Within MACE-MPA-0 (machine-learned potential), Nb₅Se₄(101) (I4/m, no. 87) (slab thickness = 9.7 Å) is found to have a surface energy γ of 1.25 J/m².
Within HSE06+D3(BJ), a neutral H interstitial (Hᵢ) in Hf₃PtSe₈ (C2/m, no. 12) (36-atom supercell, referenced to the pure elements) (remark: doubtful: it includes the strain energy of another functional's geometry) is found to have a defect formation enthalpy ΔH_f of 0.88 eV.
Within vdW-DF3-opt1, HfNbS2Te2 (Cm) (remark: doubtful: the average over energy may be far from the value at the Fermi level itself, and can even change the other way) is found to have a mean density of states in a window of roughly ±0.4 eV centred on E_F of 0.483 states/eV per atom.
Within HSE12s, In₆AlP₃As₄ (Cm, no. 8) is found to have a mean density of states in a window of roughly ±0.4 eV centred on E_F of 0.357 states/eV per atom.
BaTiAsPO₈ (P3, no. 143) was studied in r²SCAN, where its E_form equals -2.66 eV per atom.
Fe on the Ni site (FeNi) in WCo₂Ni (P4/mmm, no. 123) (site fraction 1/8) was studied in GGA-PBEsol (remark: doubtful: the average over energy may be far from the value at the Fermi level itself, and can even change the other way), where its mean density of states in a window of roughly ±0.4 eV centred on E_F equals 0.770 states/eV per atom.
Within r²SCAN+SOC, Se on the S site (SeS) in NaCl-type ScS (site fraction 1/16) is found to have a mean density of states in a window of roughly ±0.4 eV centred on E_F of 0.541 states/eV per atom.
A neutral O vacancy (next to 1 Al) in Sr4MoAlO8 (Cmmm) (28-atom cell) was studied in r²SCAN, where its largest displacement magnitude among host-lattice atoms equals 0.301 Å.
In substituting for Ge in MgLa2GeO6 (R-3) (1 in 4) was studied in r²SCAN+D3(BJ)-ATM, where its net magnetic moment of the simulation cell (spin only) equals 1 μ_B and its maximum local spin moment equals 0.072 μ_B.
RuO₂ (C2/m, no. 12) was studied in GGA-PBEsol, where its mean density of states in a window of roughly ±0.2 eV centred on E_F equals 0.536 states/eV per atom.
TaPt₈ (I4/mmm, no. 139) was studied in r²SCAN, where its volume equals 15.4 Å^3/atom.
Within PET-OMAD-S (machine-learned potential), In₄Ag₇AuBi₂Sb₂ (Cm, no. 8) is found to have a volume of 21.5 Å^3/atom.
Within vdW-DF3-opt2, ordered HgSe₀.₂Te₀.₈(010) (Cm, no. 8) (slab thickness = 9.1 Å) (remark: doubtful: it includes the strain energy of another functional's geometry) is found to have a surface energy γ of 0.21 J/m².
Ca₂CdAsBi(100) (Cmc2₁, no. 36) (slab thickness = 6.7 Å) was studied in r²SCAN, where its conduction band minimum below the vacuum level equals 3.70 eV.
Within r²SCAN+rVV10, a neutral Ti-on-Zr antisite (site 2 of 2) in Zr2Ti3NbN6 (Pmm2) (48-atom cell) is found to have a mean density of states in a window of roughly ±0.4 eV centred on E_F of 0.404 states/eV per atom.
A neutral Zn monovacancy (VZn) (site 6 of 6) in Zn₆S₃Se₂Te (P3m1, no. 156) (36-atom supercell, referenced to the pure elements) was studied in GGA-PBEsol, where its defect formation enthalpy ΔH_f equals 3.31 eV.
The (001) surface of HfTi5Ga6 (Immm) (11.9 Å film) was studied in r²SCAN, where its E_vac − E_F equals 4.06 eV.
Li₂NbO₃(010) (C2/m, no. 12) (slab thickness = 13.2 Å) was studied in r²SCAN, where its conduction band minimum below the vacuum level equals 3.01 eV.
A neutral O vacancy in Mg2BiO4 (I41/amd) (28-atom cell, from the pure elements) was studied in optPBE-vdW (remark: doubtful: it includes the strain energy of another functional's geometry), where its defect formation enthalpy ΔH_f equals 1.48 eV.
Within DD-r²SCANH, a neutral I monovacancy (VI) (site 2 of 2) in Na₂TlBiI₆ (R3, no. 146) (30-atom supercell) is found to have a computed maximum bandgap in the neighbourhood of the Fermi energy of 2.355 eV, a computed HOMO-LUMO energy gap ΔE_HL of 2.355 eV, a net magnetic moment of the simulation cell (spin only) of 1 μ_B and a maximum local spin moment of 0.494 μ_B.
A neutral O monovacancy (VO) (site 1 of 4) in MgCd₃Zn₂O₆ (R3, no. 146) (24-atom supercell) was studied in HSE, where its computed maximum bandgap in the neighbourhood of the Fermi energy equals 1.510 eV and its computed HOMO-LUMO energy gap ΔE_HL equals 1.510 eV.
Within r²SCAN+SOC, the (0001) surface of Ta5Mo2 (R-3m) (6.5 Å film) is found to have a mean density of states in a window of roughly ±0.2 eV centred on E_F of 1.492 states/eV per atom.
CaIn₂Te₂S₂ (C2, no. 5) was studied in r²SCAN, where its computed band gap E_g equals 1.80 eV.
Within LAK, SnSi₂N₄ (Cc, no. 9) is found to have a computed maximum bandgap in the neighbourhood of the Fermi energy of 3.152 eV and a computed HOMO-LUMO energy gap ΔE_HL of 3.152 eV.